DFT results

WTiSiGe3 (Amm2)
functional: r²SCAN
cell volume per atom: 15.0 A^3/atom

In₅Ga₂P₃Bi₄ (R3m)
functional: PET-MAD-S 1.6 (machine-learned potential)
cell volume per atom: 31.1 A^3/atom

ReNaCl₆ (R3̄)
functional: PBEsol
E_f: -0.94 eV atom⁻¹

MoAl₂Ba₃O₉ (P3̄m1)
functional: r²SCAN
theoretical direct band gap: 2.147 eV

AgKCsSb (P2₁/m), -3.6% biaxial strain parallel to (001), zero out-of-plane strain
functional: MACE-MPA-0 (machine-learned potential)
remark: without LO-TO splitting
highest-frequency Γ mode without LO–TO splitting: 189 cm-1

C49 HfGe₂, -3% equibiaxial strain in (010)
functional: optB88-vdW
D(E) averaged from about 0.2 eV below to about 0.2 eV above E_F: 0.290 states/eV per atom
E_strained − E_unstrained: 23.43 meV atom⁻¹
avg. in-plane stress (+ = tension): -7.103 GPa

PtCaSi₃ (I4mm)
functional: PBEsol
E_f: -0.72 eV atom⁻¹

Ag₃Y₂Ba (P4/mmm)
functional: PBEsol
remark: without LO-TO splitting
highest-frequency Γ mode without LO–TO splitting: 146 cm-1

SnLi₂O₃ (Cmmm), +2.4% [100] uniaxial strain, lateral dimensions fixed
functional: HSE06
theoretical bandgap energy: 3.98 eV

BiCaBO₄ (C2/m)
functional: r²SCAN
⟨ε_∞⟩: 3.857
directionally averaged long-wavelength refractive index: 1.964

Ga₂InAl₂As₅ (Cm), +1.2% equibiaxial strain in (010)
functional: LDA
theoretical direct band gap: 0.332 eV

fluorite-type LaH2 (Fm-3m), +3% biaxial strain in the (110) plane
functional: PET-OMat-S (machine-learned potential)
E_strained − E_unstrained: 10.35 meV atom⁻¹
avg. in-plane stress (+ = tension): 3.511 GPa